1. β-Si3N4, C–Al defect pair (C_{Si}–Al_{Si}), M_tot = 0 μ_B at q = -1, M_tot = 1 μ_B at q = -2: hybrid DFT (HSE06) (remark: the pair isn't bound at some charges; such barriers missed their lab check, and real ones can be far lower) classical electron-capture energy barrier from the crossing of the configuration-coordinate curves, initial charge -1 0.20 eV
2. zincblende GaAs (F-43m), H–O defect pair (H_{i}–O_{As}), M_tot = 0 μ_B at q = +2, M_tot = 1 μ_B at q = +1: hybrid DFT (HSE06) (remark: one charge is never the lowest (negative U); one vibration describes it poorly; such barriers missed their lab check, and real ones can be far lower) classical thermal barrier for hole capture from the 1D configuration-coordinate model, starting charge state +1 0.00 eV, Marcus activation energy for hole capture by the defect in charge state +1 0.00 eV
3. monoclinic ZrO2 (P21/c), Tc incorporated on the Zr sublattice, M_tot = 2 μ_B at q = +1, M_tot = 3 μ_B at q = 0: DFT (r2SCAN) (remark: such barriers missed their lab check, and real ones can be far lower) classical electron-capture energy barrier from the crossing of the configuration-coordinate curves, initial charge +1 0.42 eV, Marcus-theory energy barrier to electron capture, initial charge +1 0.38 eV
4. sapphire (Al2O3), H–Si defect pair (H_{i}–Si_{Al}), spin state with total moment 1 μB for defect charge -1 and 0 μB for defect charge -2, metastable form of the defect at charge -2: DFT (r2SCAN) (remark: such barriers missed their lab check, and real ones can be far lower) classical electron-capture energy barrier from the crossing of the configuration-coordinate curves, initial charge -1 0.17 eV, Marcus-theory energy barrier to electron capture, initial charge -1 0.16 eV